tetragonal Ca2TiSiO6 (No. 123) (uniaxial [110] strain of +0.5%) was studied in DFT-PBE, where its electron effective mass equals 0.55 m_0. Within rev-vdW-DF2, rhombohedral zinc tin trioxide (No. 161) is found to have an electron effective mass of 0.16 m_0. Within DFT-PBEsol, orthorhombic HfSnO4 (No. 31) (at p = 2 GPa) is found to have an electron effective mass of 0.34 m_0. Within DFT (r2SCAN), monoclinic AgGaSSe (No. 7) (P1 site ordering, fraction of unlike pairs = 50%) is found to have an electron effective mass of 0.12 m_0. cubic cesium tin tribromide (uniaxial [110] strain of -2%) was studied in GLLB-SC, where its electron effective mass equals 0.19 m_0. Within WC, Nowotny–Juza lithium zinc phosphide (uniaxial [110] strain of +2.25%) is found to have an electron effective mass of 0.33 m_0. Within DFT (LDA), InScN2 (P3m1) is found to have an electron effective mass of 0.21 m_0. Within DFT (LDA), PbGeO2 (Cm) is found to have an electron effective mass of 0.54 m_0. trigonal Hf2Zr2S3Se5 (No. 156) (ε_biax = +3% in the (0001) plane, all other strains zero) was studied in PW91, where its electron effective mass equals 0.55 m_0. tetragonal titanium orthosilicate (No. 113) was studied in DFT-PBE, where its electron effective mass equals 2.17 m_0. rhombohedral TlSbO3 (No. 148) was studied in DFT-PBE, where its electron effective mass equals 0.72 m_0. tetragonal HfSi2C3 (No. 119) was studied in DFT (r2SCAN), where its electron effective mass equals 0.29 m_0. Within DFT (r2SCAN), Ag2BiO3 (Pc) (+1.12% shear strain between [100] and [010]) is found to have an electron effective mass of 1.82 m_0. Within GFN1-xTB (tight binding), orthorhombic Mo3WSe8 (No. 44) (+2.4% isotropic strain within the (010) plane) is found to have an electron effective mass of 0.96 m_0. monoclinic In4P3As (No. 8) (ε_biax = +1.5% in the (001) plane, all other strains zero) was studied in DFT (r2SCAN), where its electron effective mass equals 0.05 m_0. Pb5S3Te2 (R-3m) (-1.6% biaxial strain in the (0001) plane) was studied in DFT-PBE, where its electron effective mass equals 0.14 m_0. Within GFN1-xTB (tight binding), cubic SnSi3C4 (No. 215) (ε_biax = +1% in the (111) plane, all other strains zero) is found to have an electron effective mass of 0.53 m_0. Within r²SCAN+D3(BJ), H12CuSiN2O6 (P-1) (remark: doubtful) is found to have an electron effective mass of 3.60 m_0. orthorhombic SnSiO4 (No. 20) was studied in WC, where its electron effective mass equals 0.60 m_0. monoclinic W2Mo2SSe7 (No. 6) was studied in r²SCAN+rVV10 (remark: doubtful), where its electron effective mass equals 0.54 m_0. Within DFT-PBEsol, tetragonal Y8O8STe3 (No. 123) is found to have an electron effective mass of 1.98 m_0. tetragonal LiPN2 (No. 122) (-0.5% isotropic strain within the (001) plane) was studied in optB88-vdW, where its electron effective mass equals 0.45 m_0. Within DFT-PBE, tetragonal CaSrHf2O6 (No. 123) (at p = 3 GPa) is found to have an electron effective mass of 0.49 m_0. delafossite copper tantalum nitride (-3% strain along the [1-100] axis, no transverse cell relaxation) was studied in DFT-PBE (remark: doubtful), where its electron effective mass equals 0.29 m_0. tetragonal InGaPAs (No. 115) (+1.5% isotropic strain within the (001) plane) was studied in DFT (LDA) (remark: doubtful: the gap is so narrow that the bands may be inverted), where its electron effective mass equals 0.02 m_0. trigonal CdZn2Se3 (No. 156) was studied in DFT (r2SCAN), where its electron effective mass equals 0.12 m_0. Within DFT-PBE, TaO2Cl (P4/mmm) (remark: doubtful) is found to have an electron effective mass of 0.42 m_0. Within DFT (LDA), InGaAl2N4 (P-42m) (+3% biaxial strain in the (100) plane) is found to have an electron effective mass of 0.21 m_0. orthorhombic YLiTi2O6 (No. 31) was studied in DFT-PBEsol (remark: doubtful), where its electron effective mass equals 3.15 m_0. Within mBJ, GaAl6P7 (Cm) (remark: doubtful) is found to have an electron effective mass of 0.37 m_0. Within DFT (LDA), trigonal BaNa2S2 (No. 164) is found to have an electron effective mass of 0.28 m_0. Within DFT-PBEsol, rhombohedral LaY3O6 (No. 146) (+2.4% isotropic strain within the (0001) plane) is found to have an electron effective mass of 0.54 m_0.